First-principles data

| Formula | Symmetry | Case | expt. | Functional | Remark | Result |
|---|---|---|---|---|---|---|
| YMn2B6 | Immm | (121) surface | - | DFT-r2SCAN | on (121), next to B, Mn and Y | r2SCAN final-state (FS) energy of H₂ split into neighbouring adsorbates -0.65 eV |
| pyrargyrite silver thioantimonite | - | - | density 5.8 g/cm³ (pyrargyrite, specific gravity, rounded) | r2SCAN+rVV10 | - | density ρ 5.85 g/cm³; decomposition energy (negative if stable) 15 meV/atom; cohesive energy 3.26 eV/atom |
| CeNBr | P4/nmm, #129 | interstitial magnesium | - | the study of a defect (r2SCAN, against HSE06's band edges, with one trapped carrier's self-interaction removed) | - | ΔE_f of the defect at midgap under optimal growth conditions for its formation -0.11 eV; midgap interstitial formation energy E_form relative to the elemental phase -1.01 eV |
| CuFeO3 | R-3 | - | - | r2SCAN+U+rVV10 | - | density ρ 5.73 g/cm³; decomposition energy (negative if stable) 75 meV/atom |
| Ge₃SbTe₆ | P2₁/m, #11 | - | - | r2SCAN+rVV10 | - | V/N 29.7 Å³/atom |
| Ca4MgFe8O17 | P1 | - | - | r2SCAN+U+rVV10 | - | density ρ 4.31 g/cm³; decomposition energy (negative if stable) 26 meV/atom |
| wolframite-type magnesium tungstate | P2/c, #13 | neutral oxygen monovacancy | - | r2SCAN+U | - | M_tot(with vacancy) − M_tot(pristine) 0.00 μ_B |
| In2GeTe | I-42d | - | - | HSEsol | - | V/N 31.7 Å³/atom |
| Zn₁₆PtSi₁₅O₄₈ | P1, #1 | - | - | DFT-r2SCAN | - | V/N 11.1 Å³/atom |
| delafossite copper aluminum oxide | R3̄m, #166 | interstitial hydrogen | - | r2SCAN, against HSE06's band edges | - | position of the defect's donor level below E_CBM 2.20 eV; depth ΔE of the deepest defect level from the closer of E_c and E_v 1.28 eV; acceptor level above the VBM 2.49 eV; formation energy of H_i⁺ at the VBM 0.42 eV |
| B4C | Cm | interstitial Br | - | the study of a defect (r2SCAN, against HSE06's band edges) | - | ΔE_f of the defect at midgap under optimal growth conditions for its formation 11.77 eV; midgap interstitial formation energy E_form relative to the elemental phase 10.69 eV |
| ScInS₃ | I4₁/amd, #141 | - | - | DD-r2SCANH with spin-orbit coupling | - | calculated band gap 2.80 eV |